Simulation summary

A Sb dopant on a Mo site (SbMo) in molybdic anhydride-II was studied in DFT-HSE06, where its spectral width of the emission at T = 300 K (h⁺ capture, initial q = -1) equals 0.69 eV.
Within DFT-HSE06, a Cr dopant on a Si site (CrSi) in 4H-carborundum (2b position, fractional coordinates 1/3, 2/3, 0.25) is found to have a spectral width of the emission at T = 300 K (h⁺ capture, initial q = -1) of 0.45 eV.